Computed values

[r²SCAN] indium gallium aluminum nitride (InGaAl₂N₄) [I4̄2m, No. 121], (001) biaxial strain, ε_∥ = +2.4%, ε_⊥ = 0: theoretical lowest direct bandgap = 2.135 eV
[rev-vdW-DF2] cesium cadmium thallium chloride (CsCdTlCl₆) [P312, No. 149], (0001) biaxial strain, ε_∥ = +1.5%, ε_⊥ = 0: theoretical band gap = 2.10 eV